## TiNi$_2$Si$_3$ (space group #139), (101) surface, 3.7 Å film
AM05 results
density of states within about 0.2 eV of the Fermi energy: 0.557 states/eV per atom

## TaWN$_2$ (space group #36)
r²SCAN results
density of states within about 0.2 eV of the Fermi energy: 0.425 states/eV per atom

## HfZrAg (space group #123), (110) surface, 6.8 Å film
LDA results
density of states within about 0.2 eV of the Fermi energy: 1.506 states/eV per atom

## YCu$_2$As$_2$ (space group #164), (11$\bar{2}$0) surface, 6.0 Å film
GGA-PBEsol results
density of states within about 0.2 eV of the Fermi energy: 0.659 states/eV per atom

## Y$_2$RhZn$_6$ (space group #164), (11$\bar{2}$0) surface, 11.1 Å film
r²SCAN results
density of states within about 0.2 eV of the Fermi energy: 0.581 states/eV per atom

## Be$_6$NiZn (space group #166), (11$\bar{2}$0) surface, 7.3 Å film
r²SCAN results
density of states within about 0.2 eV of the Fermi energy: 0.255 states/eV per atom

## Zr$_6$N$_2$O (space group #58), (001) surface, 4.9 Å film
vdW-DF2 results
density of states within about 0.2 eV of the Fermi energy: 0.654 states/eV per atom

## Mg$_3$La$_3$Au$_2$In (space group #189)
r²SCAN results
density of states within about 0.2 eV of the Fermi energy: 0.757 states/eV per atom

## Cu5Si (space group P-62m), (10-10) surface, 11.4 Å film
HSE results
density of states within about 0.2 eV of the Fermi energy: 0.277 states/eV per atom

## PdAuAg4 (space group C2/m), (100) surface, 4.3 Å film
r²SCAN results
density of states within about 0.2 eV of the Fermi energy: 0.303 states/eV per atom

## PtNi$_2$Al$_3$ (space group #164), (10$\bar{1}$0) surface, 10.8 Å film
r²SCAN results
density of states within about 0.2 eV of the Fermi energy: 0.475 states/eV per atom

## HfAuAl (space group P-62m), (10-10) surface, 5.8 Å film
GGA-PBEsol results
density of states within about 0.2 eV of the Fermi energy: 0.961 states/eV per atom

## V$_3$Ga$_2$ (space group #127), (100) surface, 6.5 Å film
r2SCAN+SOC results
density of states within about 0.2 eV of the Fermi energy: 0.935 states/eV per atom

## Nb4Mo3Ru2 (space group P-3m1), (0001) surface, 8.2 Å film
rVV10 results
density of states within about 0.2 eV of the Fermi energy: 1.057 states/eV per atom

## Sr3Cu2In4 (space group C2/m), (110) surface, 17.2 Å film
GGA-PBEsol results
remark: doubtful: the cells may differ in a second way, such as a distortion that only some of them made, so their differences needn't come from the stated change
density of states within about 0.2 eV of the Fermi energy: 0.654 states/eV per atom

## ordered Hf$_{0.5}$Ti$_{0.5}$Si$_2$ (space group #22), (110) surface, 8.4 Å film
rVV10 results
density of states within about 0.2 eV of the Fermi energy: 0.611 states/eV per atom

## Ta$_2$WMo$_2$ (space group #42), (010) surface, 9.1 Å film
LDA results
density of states within about 0.2 eV of the Fermi energy: 0.797 states/eV per atom

## V$_3$Cr (space group #71), (010) surface, 4.1 Å film
vdW-DF-cx results
density of states within about 0.2 eV of the Fermi energy: 1.582 states/eV per atom

## ZrSnS$_2$Te$_2$ (space group #6), ultrathin sheet, 2 layers
rVV10 results
density of states within about 0.2 eV of the Fermi energy: 0.292 states/eV per atom

## Y$_2$Ni$_3$ (space group #64), (110) surface, 8.8 Å film
LDA results
density of states within about 0.2 eV of the Fermi energy: 0.823 states/eV per atom

## MgCu$_4$P$_2$ (space group #136), (001) surface, 9.3 Å film
vdW-DF-C09 results
density of states within about 0.2 eV of the Fermi energy: 0.163 states/eV per atom

## Pt$_8$Pd (space group #139)
GGA-PBEsol results
density of states within about 0.2 eV of the Fermi energy: 1.812 states/eV per atom
shear modulus (VRH average): 66.03 GPa
Young's modulus E in the Hill approximation: 183.6 GPa
C11: 378.5 GPa
C12: 217.0 GPa
C13: 245.8 GPa

## Mg$_3$Ga (space group #221), (111) surface, 12.5 Å film
LDA results
remark: doubtful
density of states within about 0.2 eV of the Fermi energy: 0.407 states/eV per atom

## Rh4Ni (space group I4/m), (101) surface, 9.4 Å film
rev-vdW-DF2 results
density of states within about 0.2 eV of the Fermi energy: 1.701 states/eV per atom